First-principles data

| compound | space group | functional | remark | energy of mixing from FrAu3Se2 and FrAu3S2 in the P-3m1 structure [meV/atom] |
|---|---|---|---|---|
| monoclinic Fr2Au6SeS3 | Cm | r2SCAN0 | doubtful: it includes the strain energy of another functional's geometry | 1.691 |